Calculated properties

CuNi3 (No. 221) was studied in MEAM (force field), where its alloy formation energy referenced to the Fm-3m phases of nickel and copper equals 30.00 meV atom⁻¹.